Calculated properties

We ran PBEsol+DMFT on hexagonal Au1 Pd1 (No. 187) and found that its max. long-lived d moment (PM state) is 0.046 Bohr magnetons, its max. instantaneous d moment is 0.630 Bohr magnetons and its mass enhancement m*/m is 1.082.
We ran PBEsol+DMFT on D019 Ti3In (P63/mmc) and found that its max. long-lived d moment (PM state) is 0.235 Bohr magnetons, its max. instantaneous d moment is 1.692 Bohr magnetons and its mass enhancement m*/m is 1.302.
When Mn2Bi (P4/nmm) is calculated with PBEsol+DMFT (remark: not the ground state), the max. long-lived d moment (PM state) is 3.736 Bohr magnetons and the max. instantaneous d moment is 3.833 Bohr magnetons.
When trigonal I6 Mn1 Pb2 (No. 162) is calculated with PBEsol+DMFT, the max. long-lived d moment (PM state) is 4.876 Bohr magnetons and the max. instantaneous d moment is 4.888 Bohr magnetons.
We ran PBEsol+DMFT on delafossite CuAlO2 (No. 166) (+1% biaxial strain in the (10-10) plane) and found that its max. long-lived d moment (PM state) is 0.000 Bohr magnetons and its max. instantaneous d moment is 0.359 Bohr magnetons.
We ran PBEsol+DMFT on WNi3In2 (P4/mmm) and found that its max. long-lived d moment (PM state) is 0.089 Bohr magnetons, its max. instantaneous d moment is 1.021 Bohr magnetons and its mass enhancement m*/m is 1.241.
When tetragonal Mo1 Sn1 Ti2 (No. 123) is calculated with PBEsol+DMFT, the max. long-lived d moment (PM state) is 0.095 Bohr magnetons, the max. instantaneous d moment is 1.706 Bohr magnetons and the mass enhancement m*/m is 1.170.
When tetragonal Fe2 La1 Si2 (No. 139) is calculated with PBEsol+DMFT, the max. long-lived d moment (PM state) is 0.305 Bohr magnetons, the max. instantaneous d moment is 1.721 Bohr magnetons and the mass enhancement m*/m is 1.360.